substitutional Al on one Si site 5.3 Å below the Si-terminated ZrSi2(021) surface, axes c < a < b by RPBE on rescaled rev-vdW-DF2 geometries (remark: the same calculation in rev-vdW-DF2 missed its lab check on pure metals) → substitution energy of Al for Si relative to bulk Al and bulk Si 0.28 eV
In in place of one Sc atom 2.6 Å below the Al/Sc-terminated Al3Sc(111) surface, In relaxes off the site by BEEF-vdW on rescaled rev-vdW-DF2 geometries (remark: the same calculation in rev-vdW-DF2 missed its lab check on pure metals) → substitution energy of In for Sc (In referenced to gas-phase InH3 minus 3/2 H2, Sc to solid Sc) 0.78 eV, segregation energy ΔE_seg referenced to a like site 4.9 Å beneath the surface (negative values favour this site) -0.74 eV
Hf substituting for one Ru atom at a depth of 0.2 Å in Ru/Si-terminated RuSi(110) (CsCl structure) by RPBE on rescaled rev-vdW-DF2 geometries (remark: the same calculation in rev-vdW-DF2 missed its lab check on pure metals) → substitution energy of Hf for Ru relative to bulk Hf and bulk Ru -0.08 eV, segregation energy ΔE_seg referenced to a like site 4.2 Å beneath the surface (negative values favour this site) -1.76 eV
single Mg dopant replacing a host atom 5.2 Å under the Rh(110) surface by BEEF-vdW on rescaled rev-vdW-DF2 geometries (remark: the same calculation in rev-vdW-DF2 missed its lab check on pure metals) → substitution energy of Mg for Rh relative to bulk Mg and bulk Rh -0.89 eV
substitutional Ag at the Ir site 0.6 Å below the Si-terminated IrSi(011) surface, lattice constants ordered b < a < c by rev-vdW-DF2 (remark: this method missed its lab check on pure metals) → substitution energy of Ag for Ir relative to bulk Ag and bulk Ir 0.85 eV, segregation energy ΔE_seg referenced to a like site 3.5 Å beneath the surface (negative values favour this site) -0.43 eV
one F-for-Si substitution 4.4 Å deep in tetragonal WSi2(112) with Si termination by rev-vdW-DF2 (remark: this method missed its lab check on pure metals) → F_Si defect formation energy with chemical potentials fixed by gas-phase HF minus ½ H2 for F and the elemental solid for Si 3.33 eV
single N_Mo defect on a site 2.3 Å under the stepped (321) surface of Mo, N displaced from the lattice site after relaxation by rev-vdW-DF2 (remark: this method missed its lab check on pure metals; a host atom moved far off its site) → substitution energy of N for Mo (N referenced to gas-phase NH3 minus 3/2 H2, Mo to solid Mo) 1.03 eV, segregation energy ΔE_seg referenced to a like site 4.0 Å beneath the surface (negative values favour this site) -1.18 eV
substitutional C at the Mo site 4.1 Å below the Si-terminated Mo3Si(110) surface, C displaced from the lattice site after relaxation by BEEF-vdW on rescaled rev-vdW-DF2 geometries (remark: the same calculation in rev-vdW-DF2 missed its lab check on pure metals) → substitution energy of C for Mo (C referenced to gas-phase CH4 minus 2 H2, Mo to solid Mo) 4.27 eV
Ge-doped W(100) (one substitutional Ge in the topmost layer) by RPBE on rescaled rev-vdW-DF2 geometries (remark: the same calculation in rev-vdW-DF2 missed its lab check on pure metals) → substitution energy of Ge for W relative to bulk Ge and bulk W -1.56 eV, segregation energy ΔE_seg referenced to a like site 4.6 Å beneath the surface (negative values favour this site) -3.11 eV
Ir substituting for Ti in amorphous Ti42C17N41, arithmetic mean over sites by r2SCAN meta-GGA (remark: not checked against measurements; a learned potential made the glass) → substitution energy with bulk Ir and bulk Ti as reference states 4.15 eV
one gallium atom incorporated in MnP-type RhSi at the rhodium lattice site 3.3 Å below the (011) surface terminated by silicon, lattice constants ordered b < a < c by BEEF-vdW on rescaled rev-vdW-DF2 geometries (remark: the same calculation in rev-vdW-DF2 missed its lab check on pure metals; a whole plane shifted sideways, so it may depend on the slab's size) → substitution energy of Ga for Rh (Ga referenced to gas-phase GaH3 minus 3/2 H2, Rh to solid Rh) 0.78 eV
Co/Si-terminated CoSi(100) with one Si atom 4.4 Å below the surface replaced by Zn by RPBE on rescaled rev-vdW-DF2 geometries (remark: the same calculation in rev-vdW-DF2 missed its lab check on pure metals; the clean slab may be magnetic) → substitution energy of Zn for Si relative to bulk Zn and bulk Si 1.22 eV
substitutional Al at the Co site 0.7 Å below the Si-terminated CoSi2(111) surface, Al displaced from the lattice site after relaxation by r²SCAN+rVV10 on rescaled rev-vdW-DF2 geometries (remark: the same calculation in rev-vdW-DF2 missed its lab check on pure metals; the thin clean slab is slightly more stable with its upper planes slid) → formation energy of substitutional Al on the Co site, referenced to solid Al and ferromagnetic solid Co 0.97 eV, segregation energy ΔE_seg referenced to a like site 3.8 Å beneath the surface (negative values favour this site) -1.37 eV
O in place of one Si atom 3.0 Å below the Si-terminated NiSi2(111) surface, O relaxes off the site by rev-vdW-DF2 (remark: this method missed its lab check on pure metals) → energy to replace one silicon atom with oxygen, using gaseous H2O minus H2 as the source and solid silicon as the sink 1.56 eV, segregation energy ΔE_seg referenced to a like site 4.6 Å beneath the surface (negative values favour this site) 0.02 eV
Ta on Ti's site in amorphous TiN, mean over sites by PBEsol on r²SCAN geometries (remark: not checked against measurements; a learned potential made the glass) → substitution energy with bulk Ta and bulk Ti as reference states 0.98 eV
substitutional N on one Al site 5.3 Å below the Al-terminated Al3Ta(110) surface, N displaced from the lattice site after relaxation by rev-vdW-DF2 (remark: this method missed its lab check on pure metals) → substitution energy of N for Al (N referenced to gas-phase NH3 minus 3/2 H2, Al to solid Al) 2.22 eV
Al substituting for Ni in amorphous Ni60Nb40, arithmetic mean over sites by r2SCAN meta-GGA (remark: not checked against measurements; a learned potential made the glass; only 2 sites gave a value) → substitution energy with bulk Al and bulk Ni as reference states -0.23 eV
Ru in place of one N atom 0.8 Å below the N-terminated ε-TaN(10-11) surface, Ru displaced from the lattice site after relaxation by rev-vdW-DF2 (remark: this method missed its lab check on pure metals) → substitution energy (Ru taken from solid Ru, N returned to gaseous NH3 minus 3/2 H2) 2.04 eV, segregation energy ΔE_seg referenced to a like site 4.8 Å beneath the surface (negative values favour this site) -4.91 eV
substitutional Ga at the Nb site 1.2 Å below the Si-terminated NbSi2(10-12) surface by r²SCAN+rVV10 on rescaled rev-vdW-DF2 geometries (remark: the same calculation in rev-vdW-DF2 missed its lab check on pure metals) → substitution energy of Ga for Nb (Ga referenced to gas-phase GaH3 minus 3/2 H2, Nb to solid Nb) 0.52 eV, segregation energy ΔE_seg referenced to a like site 4.1 Å beneath the surface (negative values favour this site) -2.11 eV
single B-for-Si substitution in the terminating Ni/Si plane of NiSi(111), lattice constants ordered b < a < c by RPBE on rescaled rev-vdW-DF2 geometries (remark: the same calculation in rev-vdW-DF2 missed its lab check on pure metals) → substitution energy of B for Si (B referenced to gas-phase BH3 minus 3/2 H2, Si to solid Si) -0.04 eV, segregation energy ΔE_seg referenced to a like site 4.9 Å beneath the surface (negative values favour this site) -0.55 eV
S in place of one Ir atom 2.3 Å below the Al/Ir-terminated IrAl(110) surface, S relaxes off the site by r²SCAN+rVV10 on rescaled rev-vdW-DF2 geometries (remark: the same calculation in rev-vdW-DF2 missed its lab check on pure metals; metastable, as the impurity lies over 1 eV lower away from the site) → energy to replace one iridium atom with sulfur, using gaseous H2S minus H2 as the source and solid iridium as the sink 3.05 eV, segregation energy ΔE_seg referenced to a like site 4.4 Å beneath the surface (negative values favour this site) -1.21 eV
substitutional Ag on one Si site 1.9 Å below the Si-terminated PtSi(011) surface, lattice constants ordered b < a < c by BEEF-vdW on rescaled rev-vdW-DF2 geometries (remark: the same calculation in rev-vdW-DF2 missed its lab check on pure metals) → substitution energy of Ag for Si relative to bulk Ag and bulk Si 1.61 eV, segregation energy ΔE_seg referenced to a like site 5.1 Å beneath the surface (negative values favour this site) 0.44 eV
Mo in place of one Si atom 5.1 Å below the Si-terminated C49-TiSi2(021) surface, axes a < c < b by RPBE on rescaled rev-vdW-DF2 geometries (remark: the same calculation in rev-vdW-DF2 missed its lab check on pure metals; the real surface would probably be partly covered by its own adatoms) → substitution energy of Mo for Si relative to bulk Mo and bulk Si 2.06 eV
As in place of one N atom in the top plane of the TiN(100) surface, As displaced from the lattice site after relaxation by BEEF-vdW on rescaled rev-vdW-DF2 geometries (remark: the same calculation in rev-vdW-DF2 missed its lab check on pure metals) → substitution energy (As taken from gaseous AsH3 minus 3/2 H2, N returned to gaseous NH3 minus 3/2 H2) -0.67 eV
C in place of one Ni atom 3.8 Å below the Ni-terminated δ-Ni2Si(100) surface, axes b < a < c, C relaxes off the site by RPBE on rescaled rev-vdW-DF2 geometries (remark: the same calculation in rev-vdW-DF2 missed its lab check on pure metals; the clean slab may be magnetic) → E_f(C_Ni) referenced to CH4(g) − 2 H2(g) and to FM bulk Ni 4.36 eV
single I dopant replacing a host atom 2.4 Å under the Al(111) surface, I displaced from the lattice site after relaxation by BEEF-vdW on rescaled rev-vdW-DF2 geometries (remark: the same calculation in rev-vdW-DF2 missed its lab check on pure metals; in this small cell a structure with slid planes lies lower) → I_Al defect formation energy with chemical potentials fixed by gas-phase HI minus ½ H2 for I and the elemental solid for Al 2.33 eV, segregation energy ΔE_seg referenced to a like site 4.7 Å beneath the surface (negative values favour this site) -0.41 eV
Ga in place of one Si atom 4.5 Å below the Si-terminated hexagonal MoSi2(10-11) surface by rev-vdW-DF2 (remark: this method missed its lab check on pure metals) → substitution energy of Ga for Si (Ga referenced to gas-phase GaH3 minus 3/2 H2, Si to solid Si) -1.00 eV
In in place of one Al atom 2.8 Å below the Al-terminated RuAl(100) surface by rev-vdW-DF2 (remark: this method missed its lab check on pure metals) → substitution energy of In for Al (In referenced to gas-phase InH3 minus 3/2 H2, Al to solid Al) -0.13 eV, segregation energy ΔE_seg referenced to a like site 5.8 Å beneath the surface (negative values favour this site) -0.10 eV
substitutional Ge at the Ti site 1.3 Å below the Al-terminated γ-TiAl(110) surface, Miller indices refer to the four-atom cell by RPBE on rescaled rev-vdW-DF2 geometries (remark: the same calculation in rev-vdW-DF2 missed its lab check on pure metals) → substitution energy of Ge for Ti relative to bulk Ge and bulk Ti -0.15 eV, segregation energy ΔE_seg referenced to a like site 4.2 Å beneath the surface (negative values favour this site) -0.31 eV
W-doped Ru(10-10) (one substitutional W in the topmost layer) by rev-vdW-DF2 (remark: this method missed its lab check on pure metals) → substitution energy of W for Ru relative to bulk W and bulk Ru -0.13 eV, segregation energy ΔE_seg referenced to a like site 4.6 Å beneath the surface (negative values favour this site) 0.12 eV
substitutional Hf on one Al site 1.1 Å below the Al-terminated Al3Ti(110) surface by RPBE on rescaled rev-vdW-DF2 geometries (remark: the same calculation in rev-vdW-DF2 missed its lab check on pure metals) → substitution energy of Hf for Al relative to bulk Hf and bulk Al 0.50 eV, segregation energy ΔE_seg referenced to a like site 4.0 Å beneath the surface (negative values favour this site) 0.00 eV
substitutional W on one Si site 4.2 Å below the Si-terminated TaSi2(10-12) surface by BEEF-vdW on rescaled rev-vdW-DF2 geometries (remark: the same calculation in rev-vdW-DF2 missed its lab check on pure metals) → substitution energy of W for Si relative to bulk W and bulk Si 2.35 eV